Computed values

Task: estimate the r2SCAN result for nitrogen substituting for carbon with added hydrogen close to the interface of SiO2 with the (0001) and (000-1) faces of 4H-SiC (3.9 Å deep in 4H-SiC, interface 1, Si-face (0001) 4H-SiC/SiO2) (remark: one site in one model; the passivant doesn't stay bonded at the defect; not checked against measurements).
Answer: binding energy (positive if bound) relative to interstitial H 7.0 Å into the 4H-SiC, Fermi level at mid-gap of 4H-SiC 0.76 eV and Eb (positive = bound) vs. H_i at 7.0 Å depth in 4H-SiC, EF = E_CBM of 4H-SiC 0.94 eV